Calculated properties

PET-OMAD-S (machine-learned potential) gives Nb4CNS2 [P-3m1] (sheared by +1.2% between the [1-100] and [0001] axes) a strain-induced change in total energy of 0.799 meV atom⁻¹ and a shear stress τ of 1.526 GPa.

LDA predicts that cubic perovskite CsCaCl3 ((110)-plane biaxial strain: +3%) has a strain-induced change in total energy of 9.128 meV atom⁻¹ and a direction-averaged in-plane stress σ_ip (positive for tension) of 1.618 GPa.